DFT results

1. ordered AlSb0.5As0.5 (#115), K_Al, ordered alloy: r2SCAN+rVV10 distance from the K atom to its nearest neighbour, As (charge -2) 2.91 Å, displacement of the K atom from the lattice site (charge -2) 1.01 Å